formula	case	method	d_avg(Sb–host) for the Sb adatom's bonds [angstrom]	average bond length between Sb in the topmost layer and the host atoms [angstrom]
clean Si(001)-2×1 at an in-plane strain of −1.5%	reaction Sb (adatom) + Si (top layer) → Sb (top layer) + Si (adatom) (incorporation of an adatom), in-plane supercell area 2.29 nm²	r2SCAN+rVV10	2.61	2.61